DFT results

Compound & Symmetry & Case & Functional & Remark & Result \\
\hline
W diffusion along the coincidence interface of Rh(111) with Al-terminated α-Al₂O₃(0001) & - & coincidence-site match of 3:1 surface cells, θ = 30°, Al₂O₃ strain -2.2%, -2.2% & r2SCAN & this method missed its lab check; an idealized interface; the cell's two interfaces act on each other across the thin layer & energy of the substitutional W above the most stable state of W there 0.00 eV; energy of the pair of substitutional W and a vacancy on Rh sites above the most stable state of W there 0.84 eV \\
NiSi2 & Fm-3m & fluorite-type structure, in tension along [111], other stresses relaxed & r2SCAN & past the first instability in r2SCAN & strain energy (at 27.5% tensile strain) 351.5 meV/atom; strain energy (at 30% tensile strain) 399.7 meV/atom; strain energy (at 32.5% tensile strain) 446.5 meV/atom \\
4H-CSi & - & gold at an interstitial site, 4H polytype, charge 0, spin 1/2, about C1 symmetry, nucleus: C with 4 Si at 1.83 to 1.90 Å, 1.83 Å from the atom with the most spin & PBEsol on HSE06 geometries & this charge is never the stable one & isotropic ¹³C hyperfine coupling a 29.6 MHz; axial ¹³C hyperfine coupling b (A∥ = a + 2b) 3.75 MHz; net spin on the atom (in its Voronoi cell) 0.044 electrons \\
Ta(NtBu)(NEt2)3 adsorbed on Si(100)-(2×1), with one F on each dimer atom & - & coverage 0.42 per nm², reacted: TaC16H39N4F (with F from the surface, on Si) & RPBE-D3//r2SCAN+rVV10 & not checked against measurements; other products may be lower & reactive adsorption energy from the gas (negative if exothermic) -0.91 eV \\